Computed values

Q: What does DFT-r2SCAN give for Lu4Zr3O12 in P-1?
A: The electrons per atom (filled shells, O 2p) is 4.9 and the band centre from the valence band top (filled shells, O 2p) is -2.05 eV.

Task: estimate the DFT-r2SCAN result for Ir2Cu in P-3m1.
Answer: electrons per atom (filled shells, Ir 5d) 7.9, band centre from the Fermi level (filled shells, Ir 5d) -3.75 eV, electrons per atom (filled shells, Cu 3d) 9.7 and band centre from the Fermi level (filled shells, Cu 3d) -2.90 eV